Calculated properties

## reaction Ir(cod)(Cp)* → Ir(cod)* + (Cp)* on Ir(111) precovered with 5.6 CO per nm², 1.61 nm² cell, cod: 1,5-cyclooctadiene
rev-vdW-DF2 results
remark: this method missed its lab check on clean surfaces' barriers; the path may rise further; only an estimate, as no saddle converged
transition-state energy relative to the adsorbed reactant: 0.54 eV

## the reaction HCOOH* → HCOO* + H* on Rh(111) precovered with 1.9 (MeCp) per nm², 1.57 nm² cell
optB88-vdW//rev-vdW-DF2 results
remark: the same calculation in rev-vdW-DF2 missed its lab check on clean surfaces' barriers
transition-state energy relative to the adsorbed reactant: 0.19 eV
Ea,rev (from separately adsorbed products): 0.99 eV

## Si3H8* → SiH3SiH2* + SiH3* over NiSi(111) terminated by Ni and Si, PF3 precoverage 2.6 nm⁻², 1.16 nm² surface supercell
r2SCAN+rVV10//rev-vdW-DF2 results
remark: the same calculation in rev-vdW-DF2 missed its lab check on clean surfaces' barriers; an adsorbed state may be short-lived; the layer rearranges into a higher form than its reference, and a lower one may exist; a lower path, on which other bonds change too, may exist
transition-state energy relative to the adsorbed reactant: 0.97 eV

## the reaction SiH2I2* → SiH2I* + I* on Si-terminated IrSi(011) (axes b < a < c) precovered with 5.1 F per nm², 1.57 nm² cell
r2SCAN+rVV10//rev-vdW-DF2 results
remark: the same calculation in rev-vdW-DF2 missed its lab check on clean surfaces' barriers; it may split as it lands
transition-state energy relative to the adsorbed reactant: 0.55 eV

## *AlCl2F → *AlCl2 + *F on Ni2Al3(10-11) (Al-terminated)
RPBE//rev-vdW-DF2 results
transition-state energy relative to the adsorbed reactant: 0.52 eV
ETS relative to the gas-phase reactant: -1.40 eV

## reaction chd* → cyclo[CH2CHCHCHCHCH]* + H* on Ru(0001) precovered with 1.3 cod per nm², 1.59 nm² cell, chd: 1,3-cyclohexadiene, cod: 1,5-cyclooctadiene
RPBE//rev-vdW-DF2 results
remark: an adsorbed state may be short-lived
transition-state energy relative to the adsorbed reactant: 0.11 eV

## cleavage of CH3CCH2* into CH2CCH2* and H* on Al/Cu-terminated η2-CuAl(001) (setting with b shortest and a longest)
RPBE//rev-vdW-DF2 results
transition-state energy relative to the adsorbed reactant: 0.84 eV

## cleavage of SiH2Cl2* into SiHCl2* + H* on a δ-Ni2Si(100) slab (cell axes b < a < c) terminated by Ni and pre-covered by 13.4 Si per nm², 1.05 nm² surface supercell
r2SCAN+rVV10//rev-vdW-DF2 results
remark: the same calculation in rev-vdW-DF2 missed its lab check on clean surfaces' barriers; the surface itself rearranges
transition-state energy relative to the adsorbed reactant: 0.42 eV
Ea,rev (from separately adsorbed products): 2.27 eV
ETS relative to the gas-phase reactant: -0.02 eV

## Si2Cl6* → SiCl2SiCl3* + Cl* on Si-terminated C54-TiSi2(111) with preadsorbed CH3 at 8.8 nm⁻², 1.36 nm² surface supercell
r2SCAN+rVV10//rev-vdW-DF2 results
remark: the same calculation in rev-vdW-DF2 missed its lab check on clean surfaces' barriers; the surface itself rearranges; may include a further rebuilding of the surface; the barrier may be too low, as DFT didn't follow the whole path
transition-state energy relative to the adsorbed reactant: 1.70 eV
ETS relative to the gas-phase reactant: 1.25 eV

## reaction Mo(CH2CHCH2)Cp(CO)2* → Mo(CH2CHCH)Cp(CO)2* + H* on Mo(110) precovered with 11.4 O per nm², 1.75 nm² surface supercell
optB88-vdW//rev-vdW-DF2 results
remark: the same calculation in rev-vdW-DF2 missed its lab check on clean surfaces' barriers; the layer rearranges into a higher form than its reference, and a lower one may exist; the layer has a lower arrangement that the search missed
transition-state energy relative to the adsorbed reactant: 0.34 eV

## splitting of surface-bound SiCl3OH into adsorbed SiCl2OH and one chlorine adatom on the silicon-terminated (110) face of Mo3Si precovered with 11.8 oxygen atoms per square nanometer, 1.35 nm² surface supercell
optB88-vdW//rev-vdW-DF2 results
remark: the same calculation in rev-vdW-DF2 missed its lab check on clean surfaces' barriers; the surface itself rearranges; it may split as it lands; the layer has a lower arrangement that the search missed
transition-state energy relative to the adsorbed reactant: 1.26 eV

## the reaction Si3H8* → SiH3SiH2* + SiH3* on Si-terminated tetragonal MoSi2(112) precovered with 9.7 CO per nm², 1.24 nm² cell
rev-vdW-DF2 results
remark: this method missed its lab check on clean surfaces' barriers; the surface itself rearranges; the layer rearranges into a lower form than its reference; the layer has a lower arrangement that the search missed; counts from the reactant's rearranged layer; may include a further rebuilding of the surface; only an estimate, as no saddle converged
transition-state energy relative to the adsorbed reactant: 2.90 eV

## dissociation step *Hf(NH)F3 → *HfF3 + *NH on the (100) facet of HfN terminated by both Hf and N
RPBE//rev-vdW-DF2 results
transition-state energy relative to the adsorbed reactant: 2.12 eV

## *CH3CH(CH3)CH3 → *CH3C(CH3)CH3 + *H on the Al/Ru-terminated RuAl(110) facet
r2SCAN+rVV10//rev-vdW-DF2 results
remark: the same calculation in rev-vdW-DF2 missed its lab check; the slab's lower magnetic state isn't used
transition-state energy relative to the adsorbed reactant: 0.86 eV
ETS relative to the gas-phase reactant: 0.21 eV

## the reaction Pt(CH3)3(Cp)* → Pt(CH3)2(Cp)* + CH3* on Pt(111)
optB88-vdW//rev-vdW-DF2 results
remark: the same calculation in rev-vdW-DF2 missed its lab check
transition-state energy relative to the adsorbed reactant: 1.45 eV
ETS relative to the gas-phase reactant: 0.16 eV

## Si2H6* decomposition to 2 SiH3* over silicon-terminated HfSi(210) (axis convention b < c < a)
rev-vdW-DF2 results
remark: this method missed its lab check; an adsorbate has partly split
transition-state energy relative to the adsorbed reactant: 0.61 eV

## the reaction SiHCl3* → SiCl3* + H* on Ru/Si-terminated CsCl-type RuSi(110) precovered with 16.5 Ru per nm², 0.97 nm² cell
RPBE//rev-vdW-DF2 results
remark: the program warned about an electronic state; an adsorbed state may be short-lived; it may split as it lands; the saddle is mainly another motion than the bond's breaking; the reactant is unbound in this method, so this means little; the top lies below the separated reactants or products
transition-state energy relative to the adsorbed reactant: -0.06 eV

## surface Co(CO)3(NO) splitting into Co(CO)3 and NO, all adsorbed, on Al/Co-terminated CoAl(110) precovered with 4.4 H per nm², 0.91 nm² surface supercell
RPBE//rev-vdW-DF2 results
remark: the program warned about an electronic state
transition-state energy relative to the adsorbed reactant: 0.65 eV
ETS relative to the gas-phase reactant: -0.45 eV

## reaction hfac* → CF3CCHC(CF3)O* + O* on Al/Cu-terminated θ-CuAl2(101), hfac: hexafluoroacetylacetonate
rev-vdW-DF2 results
remark: this method missed its lab check; the surface itself rearranges; further bonds break past the saddle
transition-state energy relative to the adsorbed reactant: 0.42 eV

## the reaction CH3I* → CH3* + I* on Al-terminated NiAl(100)
optB88-vdW//rev-vdW-DF2 results
remark: the same calculation in rev-vdW-DF2 missed its lab check
transition-state energy relative to the adsorbed reactant: 0.26 eV
ETS relative to the gas-phase reactant: -0.51 eV

## the reaction AlCl3* → AlCl2* + Cl* on Al/Rh-terminated RhAl(110) precovered with 15.8 Rh per nm², 1.01 nm² cell
rev-vdW-DF2 results
remark: this method missed its lab check on clean surfaces' barriers; an adsorbed state may be short-lived
transition-state energy relative to the adsorbed reactant: 0.10 eV

## reaction TiCpCl3* → TiCpCl2* + Cl* on Al-terminated γ-TiAl(110) precovered with 7.3 CH3 per nm², 1.37 nm² surface supercell
rev-vdW-DF2 results
remark: this method missed its lab check on clean surfaces' barriers; the surface itself rearranges; the layer rearranges into a lower form than its reference; counts from the reactant's rearranged layer
transition-state energy relative to the adsorbed reactant: 1.15 eV

## the reaction SiH2I2* → SiHI2* + H* on Si-terminated CoSi2(111) precovered with 3.6 CO per nm², 1.12 nm² cell
RPBE//rev-vdW-DF2 results
remark: the reactant is unbound in this method, so this means little
transition-state energy relative to the adsorbed reactant: 0.71 eV